Formula  System  Functional  Remark  Result
Bi at the Σ5 (210)[001] symmetric tilt grain boundary in fcc Cu  one solute atom per 0.86 nm²  r2SCAN  this method missed its lab check  E_seg at the most favorable segregation site, relative to a substitutional site in bulk Cu (negative if bound) -1.33 eV
Mg at the Cu(111)/TaN(0001) coincidence interface with N-terminated WC-type TaN  solute occupying an Cu site 2.9 Å from the interface plane, one per 0.66 nm², surface cells matched 4:3, rotated by 30°, TaN strained -0.6% and -0.6%  r2SCAN  not checked against measurements; an idealized interface, with no sites tried inside the TaN  segregation energy relative to a substitutional site in bulk Cu (negative = favorable segregation) 0.00 eV
Pd segregant at the Ti-terminated Cu(111)/TiN(111) coincidence interface  solute replacing the most compressed Cu atom, one per 0.66 nm², 4:3 surface-cell coincidence, 30° rotation, strain on TiN -2.4% and -2.4%  r2SCAN  not checked against measurements; an idealized interface, with no sites tried inside the TiN  segregation energy relative to a substitutional site in bulk Cu (negative = favorable segregation) 0.00 eV